Computed values

At the LAK level, the (110) surface plane of AgSbSn (space group F-43m, #216) (film thickness 7.1 Å) shows an electron affinity χ of 4.21 eV.
According to SOGGA, Pd7Sb2Sn (space group Fmmm, #69) has an electronic density of states near the Fermi level (within about 0.4 eV) of 0.363 states/eV per atom.
At the HSEsol level, Sc_Cd in stannite CdCu2SiTe4 (1 of 4 replaced) shows a theoretical maximum gap around the Fermi energy of 0.470 eV, a theoretical ε(lowest unoccupied) − ε(highest occupied) of 0.181 eV, a net spin magnetization integrated over the cell of 1 Bohr magnetons and a largest local magnetic moment (spin contribution) of 0.590 Bohr magnetons.
According to r2SCAN, the (001) surface of VMo11 (space group Immm) (6.6 Å film) has an electronic density of states near the Fermi level (within about 0.2 eV) of 0.889 states/eV per atom.
At the PBEsol level, Co2Ga4IrNi (space group R-3m, #166) shows a V/N of 12.3 Å^3/atom.
At the PBEsol level, MgW4Ir5 (space group P4/mmm) shows an electronic density of states near the Fermi level (within about 0.2 eV) of 0.462 states/eV per atom, a G_H of 164.6 GPa, a Hill-averaged Young's modulus of 414.4 GPa, an elastic constant C11 of 612.4 GPa, an elastic constant C12 of 87.68 GPa and an elastic constant C13 of 197.3 GPa.
According to r²SCAN+SOC, the (110) surface plane of Bi2Pd (space group Fm-3m, #225) (film thickness 7.2 Å) has a surface energy per unit area of 0.43 J/m2.
According to r²SCAN+D3(BJ)-ATM, AlAsGa3N3 (space group Cm, #8) has an electronic density of states near the Fermi level (within about 0.4 eV) of 0.052 states/eV per atom.
At the TASK level, the (110) surface plane of chalcopyrite GaAs0.5Sb0.5 (film thickness 4.2 Å) shows a VBM depth below vacuum of 5.21 eV.
At the HSE06 level, a neutral Se-on-Sn antisite in a sheet of PdSnSe4 (36-atom cell) shows a theoretical maximum gap around the Fermi energy of 1.214 eV and a theoretical ε(lowest unoccupied) − ε(highest occupied) of 1.214 eV.
At the r2SCAN level, MgZnSi2P4 (space group I-4) shows a unit-cell parameter a of 5.528 angstrom and a unit-cell parameter c of 10.42 angstrom.
According to HSE12s, the (110) surface plane of Cu2IrNi (space group P4mm, #99) (film thickness 9.2 Å) (remark: doubtful: it includes the strain energy of another functional's geometry) has a surface energy per unit area of 2.00 J/m2.
According to B1WC, ordered ScAgTiSe2.5S1.5 (space group Cm, #8) (remark: doubtful: it includes the strain energy of another functional's geometry) has a ScAgTiS4–ScAgTiSe4 mixing energy (Imma endmembers as reference) of 11.41 meV/atom.
According to LDA, a neutral Se-on-Cu antisite in a sheet of CuBiSeTe (32-atom cell, from the pure elements) (remark: doubtful: it includes the strain energy of another functional's geometry) has a formation enthalpy of 1.02 eV.
According to r2SCAN, Ga_In in InNTi2 (space group R-3m, #166) (1 of 7 replaced) has a substitutional energy of -0.28 eV.
According to r2SCAN, the (100) surface plane of ordered Ga0.2Al0.8As0.2Sb0.8 (space group Imm2, #44) (film thickness 8.6 Å) has a surface energy per unit area of 0.63 J/m2.
At the r²SCAN+SOC level, Ag_Cu (next to 10 Cu and 2 Ir) in Cu7Ir (space group Fm-3m, #225) (1 of 28 replaced) shows an electronic density of states near the Fermi level (within about 0.4 eV) of 0.473 states/eV per atom.
At the LDA level, the (110) surface plane of BCs3P2 (space group C2/c, #15) (film thickness 13.2 Å) shows an electron affinity χ of 0.79 eV.
At the r2SCAN level, the (110) surface plane of Fe2Mn5Ni3 (space group P4/mmm, #123) (film thickness 8.1 Å) shows a work function of 4.42 eV.
According to r²SCAN+D3(BJ), Te_Bi (q = 0) (site 1 of 2) in Bi4InTe7 (space group P-3m1, #164) (36-atom cell, chemical potentials of the pure elements) has a formation enthalpy of 0.96 eV.
At the r²SCAN+D3(BJ) level, ordered NaInAs0.25P0.75 (space group P1, #1) (remark: doubtful: it includes the strain energy of another functional's geometry) shows a NaInP–NaInAs mixing energy (C2/m endmembers as reference) of 1.008 meV/atom.
At the PBEsol level, Mg_Sc (3-fold site) in PSc3 (space group Pnma, #62) (1 of 24 replaced) shows a substitutional energy of 0.64 eV.
At the r2SCAN level, Sn_V in AgCs2S4V (space group Fddd, #70) (1 of 4 replaced) (remark: doubtful: it includes the strain energy of another functional's geometry) shows a substitutional energy of 3.25 eV.
According to r2SCAN, C6CaMg3 (space group Pm, #6) has a V/N of 13.6 Å^3/atom.